Calculated properties

* Sc3Ga2AlN6 (Cm), (100)-plane biaxial strain: -0.8%: DFT (PBE) cell length a 11.83 Å, b-axis lattice constant 3.348 Å, c 7.761 Å, ρ_calc 4.220 g/cm³, mean nearest-neighbour distance 1.980 Å, shortest Sc nearest-neighbour distance 2.046 Å
* WTiSi2 (P-6m2): MACE-MPA-0 (machine-learned potential) wavenumber of the lowest-lying optical phonon at the Brillouin zone centre (negative if imaginary) 92.21 cm^-1
* In4NAs3 (R3m), +2.4% biaxial strain in the (10-10) plane, other dimensions held: DFT-LDA mean nearest-neighbour distance 2.452 Å, shortest N nearest-neighbour distance 2.156 Å, maximum distance from N to its first-shell neighbors 2.463 Å
* BN (P-6m2): GFN1-xTB (tight binding) wavenumber of the lowest-lying optical phonon at the Brillouin zone centre (negative if imaginary) 10.16 cm^-1